Computed values

When ordered In0.6Al0.4P0.6As0.4 (space group Imm2) is calculated with PBEsol+D3(BJ), the volume is 24.1 Å³/atom.

When InAlTe3 (space group Cc) is calculated with PBEsol (remark: doubtful), the relative permittivity ε_r (electronic contribution, averaged over directions) is 10.31 and the static refractive index n(0) averaged over directions is 3.210.

When BaAgBi (space group P-6m2) is calculated with SCAN, the electronic DOS in a window of about ±0.2 eV centered on the Fermi energy is 0.061 states/eV per atom.

When Cu2MnSiSe4 (space group I-42m) (on the lattice of Cu2CdSiSe4) is calculated with PET-OMat-S+D3(BJ) (machine-learned potential), the lowest zone-center optical phonon frequency (negative if imaginary) is 58.10 cm-1.